Simulation summary

[DFT-r2SCAN] monoclinic ScBiO4(001) slab [P2/c], 10.6 Å film: electron affinity (EA) = 6.21 eV
[HISS] orthorhombic ordered AlAs0.5Sb0.5 [Pmc2_1]: calculated VBM–CBM gap = 1.82 eV
[rVV10] hexagonal NbCuSe2 [P6_3mc], neutral interstitial Cu (Cu(i)), 32-atom cell, from the pure elements (remark: doubtful: it includes the strain energy of another functional's geometry): formation energy E_f = 1.85 eV
[r²SCAN+rVV10] orthorhombic NaAgO [Cmme], Co replacing Ag (Co(Ag)), 1 in 8: net spin magnetisation per cell = 2 μ_B, largest atomic spin magnetic moment = 1.806 μ_B
[rev-vdW-DF2] trigonal SrPbZn2O2S2 [P3m1], atomically thin sheet, 1 layer: hole eff. mass (directional harmonic avg.) = 0.371 m_e
[DFT (LDA)] K2PbZrSe4 [P2/m]: calculated widest band gap in the vicinity of the Fermi level = 0.373 eV, calculated HOMO-LUMO gap = 0.373 eV
[DFT-PBEsol] TlAsTe2 [R-3m] (remark: doubtful: it relaxed to a cell whose proportions differ from the given one's by over 8%): calculated VBM–CBM gap = 0.00 eV; vs experiment: TlAsTe2 (amorphous): optical gap = 0.62 eV (300 K)
[PBEsol+D3(BJ)] triclinic ordered AgIn0.5Ga0.5Se0.5Te1.5 [P1] (remark: doubtful: it includes the strain energy of another functional's geometry): ΔEf = -0.15 eV per atom
[WC] monoclinic Cs2KAu3C6 [C2/m]: electron band mass = 0.44 m_e
[DFT-PBEsol] orthorhombic ZrCuGaS3 [Cmcm], neutral S antisite on the Cu site (S(Cu)), 36-atom cell, from the pure elements: formation energy E_f = 1.68 eV
[DFT-HSE06] trigonal Pd2Ni2AgIn5 [P3m1]: D(E) averaged from about 0.4 eV below to about 0.4 eV above EF = 0.323 states/eV per atom
[r²SCAN+SOC] monoclinic Hf2CuGe2(100) slab [C2/m], 8.9 Å film: surface energy = 1.94 J/m^2
[r²SCAN+D3(BJ)-ATM] monoclinic Sr3IrO6 [P2_1/c], Y replacing Sr (Y(Sr)) (8-fold site), 1 in 12 (remark: not the ground state): calculated widest band gap in the vicinity of the Fermi level = 0.406 eV, calculated HOMO-LUMO gap = 0.000 eV
[DFT-r2SCAN] hexagonal CuZn15 [P-6m2], neutral interstitial O atom (O(i)), 48-atom cell, Zn-rich: formation energy E_f = -1.58 eV
[DD-r²SCANH] tetragonal CsNiC2N2Cl [I4/mmm]: calculated widest band gap in the vicinity of the Fermi level = 4.488 eV, calculated HOMO-LUMO gap = 4.488 eV, largest atomic spin magnetic moment = 1.728 μ_B
[TASK] orthorhombic Ni5Al3 [Cmmm], Zn replacing Ni (Zn(Ni)) (next to 4 Al and 8 Ni), 1 in 20: D(E) averaged from about 0.4 eV below to about 0.4 eV above EF = 0.442 states/eV per atom
[DFT-HSE06] monoclinic Rb2Se5(010) slab [C2/m], 12.7 Å film: surface energy = 0.22 J/m^2
[DFT-r2SCAN] monoclinic Co6Cu [C2/m] (remark: without LO-TO splitting): highest Γ-point phonon frequency = 289 cm-1
[PET-OMat-S (machine-learned potential)] cubic MgScNi4 [F-43m], Zn replacing Ni (Zn(Ni)), 1 in 16: substitutional energy = -0.01 eV
[MS-B86bl] SnPtO4, neutral Sn vacancy in a sheet, 36-atom cell: electron affinity (EA) = 6.93 eV
[DFT-PBEsol] trigonal Sc3GeS2 [P-3m1]: ΔEf = -1.62 eV per atom
[rVV10] monoclinic copper metagermanate (CuGeO3) [C2/m], atomically thin sheet, 1 layer (remark: not the ground state): ionization potential = 6.64 eV
[DFT-r2SCAN] tetragonal SrPdAuSi2(100) slab [I-4m2], 6.5 Å film: electron work function = 3.85 eV
[DFT (LDA)] cubic uranium trialuminide (UAl3) [Pm-3m] (remark: not the ground state): magnetization M = 0.52 μ_B/atom
[DFT-PBEsol] La3SeO3 [R-3], neutral Se vacancy, 28-atom cell (remark: doubtful): net spin magnetisation per cell = 0.130 μ_B, largest atomic spin magnetic moment = 0.004 μ_B
[DFT-r2SCAN] tetragonal Ru2GaP [P4/mmm]: a-axis length = 2.929 angstrom, unit cell dimension c = 6.005 angstrom
[vdW-DF2] triclinic CaAsSe3 [P1], S replacing As (S(As)) (site 1 of 2), 1 in 6 (remark: doubtful: the moment doesn't fit the electron count, so bands are partly filled on this k-mesh): net spin magnetisation per cell = 0.780 μ_B, largest atomic spin magnetic moment = 0.160 μ_B
[WC] TlI3 [Pnma], (001) surface, 19.1 Å film: calculated VBM–CBM gap = 1.71 eV
[DFT (LDA)] trigonal Ti2CF2 [P-3m1]: D(E) averaged from about 0.4 eV below to about 0.4 eV above EF = 0.328 states/eV per atom
[optPBE-vdW] tetragonal Ta5Nb4Pd(101) slab [P4/mmm], 12.8 Å film: electron work function = 3.80 eV
[PBEsol+D3(BJ)] SbSeCl [P21/m], sheet, 1 layer: electron affinity (EA) = 4.97 eV
[HSE06+D3(BJ)] monoclinic TiNbS4 [P2/m] (remark: doubtful: it includes the strain energy of another functional's geometry): mixing energy relative to TiS2 and NbS2 in the P-3m1 structure = 11.72 meV per atom